DFT results

Formula & Space group & Case & experiment & Functional & Remark & Result \\
\hline
wurtzite AlN(0001) slab between two VN(110) contacts held at equal potential & - & 8 cation planes thick, rock-salt VN strained to fit the film, abrupt single-domain model, at the interface that the polarization points toward & - & r2SCAN+rVV10 & not checked against measurements; the electrode is strained by up to 7.3%; an electrode reconstructed & distance between the film's outermost cation plane and the first electrode plane 2.25 Å; buckling of the first electrode layer 0.52 Å; areal Bader charge density of the nearer half of the electrode -5.27 e/nm²; Bader atomic charge averaged over the film's outermost N atoms -2.40 e; maximum height of the film's N atoms above its outermost cation plane -0.51 Å \\
low-density a-InGaZnO4 model with ρ = 5.53 g·cm⁻³ & - & O atom (bonded to 1 In, 1 Ga and 2 Zn; 2.73 Å from the defect) at interstitial H (charge -1; as H on metal; nearest metals In at 2.0 Å, In at 2.0 Å, Zn at 2.4 Å, Zn at 2.9 Å and In at 3.1 Å) & - & r²SCAN & not checked against measurements; a learned potential made the glass; usually not the lowest form at this charge; without the cell's charged background, about 0.2 eV higher per unit of positive charge; with the core hole its sign may differ & initial-state O 1s core-level binding energy shift relative to the O average in the defect-free film 0.02 eV; initial-state oxygen 1s core-electron binding energy minus that of the same atom without the defect -0.06 eV \\
gas-phase reaction CdBr → Cd + Br & - & - & - & a collision-limit estimate on PBE0-D3(BJ) & not checked against measurements & maximum possible log10 k∞ at 200 °C, k∞ in s⁻¹ -3.6; maximum possible log10 k∞ at 300 °C, k∞ in s⁻¹ -0.6; maximum possible log10 k∞ at 400 °C, k∞ in s⁻¹ 1.5 \\
Mg-doped monoclinic Hf0.5Zr0.5O2 (P21/c) with Mg on 3.12% of cation sites and charge-compensating vacancies on 1.56% of O sites & - & film constrained in plane to the (111) net of the polar phase, biaxially strained by +1%, own lowest-energy orientation, alloy modeled by one Zr16Hf15MgO63 SQS & - & r²SCAN & not checked against measurements & smallest pseudocubic lattice constant 4.951 Å; intermediate-length cell edge in the pseudocubic setting 5.103 Å; longest pseudocubic lattice parameter 5.306 Å \\
bare Ru(0001) & - & trichloro(propyl)silane adsorbed, 1.01 nm² cell & - & RPBE//r2SCAN+rVV10 & not checked against measurements & energy change on adsorption of the intact molecule (negative if bound) 0.74 eV \\
Si–Ge bond oxidation in Si(GeH3)2F-GeH3 (SiGe cluster model) by aqueous H2O2 & - & stepwise oxidation mechanism, 3 additional explicit waters, etchant concentration 1 mol/L & - & ωB97M-V/SMD//B3LYP-D4 & this method missed its lab check; ωB97M-V's barriers for Ge and SiGe are far above those from measured etch rates & gas-phase electronic energy component of the Gibbs free energy of activation at 25 °C 45.6 kJ mol⁻¹; continuum solvation contribution to ΔG‡ at 25 °C -7.6 kJ mol⁻¹; ΔZPE‡ at 25 °C -1.8 kJ mol⁻¹; thermal enthalpy component of the free energy barrier at 25 °C 0.3 kJ mol⁻¹; -TΔS term in the Gibbs free energy barrier at 25 °C 52.8 kJ mol⁻¹ \\
Mo & Im-3m & (701) surface, unreconstructed, vicinal to (100) & Mo (Im-3m): work function 4.53 eV (one particular crystal face) & RPBE on rescaled PBEsol geometries & not checked against measurements & workfunction 3.66 eV \\
one Pb atom on substrate-free monolayer 1H-WS2 with one vacant W site & - & - & - & r2SCAN+rVV10 & not checked against measurements; leaving the opening costs more & out-of-plane migration barrier through the layer from the landing site 1.69 eV \\